Simulation summary

O interstitial in amorphous Ga-Zn-O (Ga:Zn = 1:5), site that at defect charge 0 hosts a peroxo group, with three O–Zn bonds of 2.03, 2.04 and 2.06 Å from one O and two of 1.93 and 2.10 Å from the other by DD-PBE0 (remark: a learned potential made the glass; not checked against measurements, and a related check on crystals missed; a single hole may be bound too weakly; one site in one model) => (0/-) CTL below the CBM 1.10 eV, (-/2-) CTL below the CBM 1.66 eV, (0/-) CTL above the VBM 2.55 eV, (-/2-) CTL above the VBM 1.99 eV
PtTaTe5 in Cmcm, r2SCAN-relaxed structure, a < b < c by HSE06 + Boltzmann transport with a constant mean free path (remark: not checked against measurements; without dispersion, so weakly bound layers or chains may lie too far apart) => transverse orbital magnetoresistance Δρ/ρ at Bλ = 100 T nm (averaged over three axes) 2.7 %, transverse orbital magnetoresistance Δρ/ρ at Bλ = 1000 T nm (averaged over three axes) 65 %, longitudinal orbital magnetoresistance Δρ/ρ at Bℓ = 100 T nm, averaged over three axes 1.4 %, longitudinal orbital magnetoresistance Δρ/ρ at Bℓ = 1000 T nm, averaged over three axes 16 %